Simulation summary

PBEsol ΔSCF on HSE06 geometries gives the mean line of the regular Si atoms inside the amorphous SiO2 on the channel's upper face in a stack of HfO<sub>2</sub>/SiO<sub>2</sub>:N/Si(001) (remark: one small model of the interface; the frozen core made Si's shifts 12% too large in test molecules; includes this model's interface dipole) a core-level Si 2p binding-energy shift (relative to the mean line inside the Si) of 3.36 eV.
HSE06 ΔSCF predicts that a Si atom (bonded to 1 O at 1.62 Å, 1 H at 1.70 Å and 2 Si at 2.33 to 2.41 Å; bonded to the added H; 1.7 Å into the Si from the interface) at interstitial H (charge +1; 2.5 Å into the Si from the interface) in a stack of atomistic model 2 of SiO<sub>2</sub> on the (001) surface of silicon (remark: atoms' shifts narrowly missed their lab check; one small model of the interface; the frozen core made Si's shifts 12% too large in test molecules) has a core-level Si 2p binding-energy shift (relative to the mean line inside the Si without the defect) of 2.17 eV.